## Mg2CoAl3 [P6_3/mmc], neutral aluminum vacancy, 36-atom cell
DFT (LDA) results
density of states within about 0.4 eV of the Fermi energy: 0.505 states/eV per atom

## Sr2InSn [Fm-3m]
PET-OMat-S (machine-learned potential) results
single-crystal elastic constant C11: 26.51 GPa
single-crystal elastic constant C12: 26.93 GPa
single-crystal elastic constant C44: 24.62 GPa